{"compound": "sapphire (Al2O3)", "system": "Re-for-Al substitution, charge +1, 3 unpaired electrons", "method": "HSE06", "on-site force constant of Re along the softest direction [eV/Å²]": 41.3, "Re self-force constant in the principal direction of intermediate stiffness [eV/Å²]": 46.1, "largest eigenvalue of the on-site force-constant matrix of Re [eV/Å²]": 46.1}
{"compound": "wurtzite AlN", "space_group": "P63mc", "system": "Re on Al's site, neutral", "method": "r²SCAN", "on-site force constant of Re along the softest direction [eV/Å²]": 13.0, "Re self-force constant in the principal direction of intermediate stiffness [eV/Å²]": 36.9, "largest eigenvalue of the on-site force-constant matrix of Re [eV/Å²]": 36.9}